At the r2SCAN+rVV10 shifted to the HSE06 gap level, Cs2CuSbCl6 (space group Fm-3m) shows a long-wavelength index of refraction of 2.24, a high-frequency dielectric constant of 5.04, a n(589 nm) of 2.52, a threshold energy for direct absorption of 1 per micrometer of 2.83 eV, a calculated offset of the absorption onset above the band gap of 1.17 eV and a threshold energy for direct absorption of 10 per micrometer of 2.83 eV.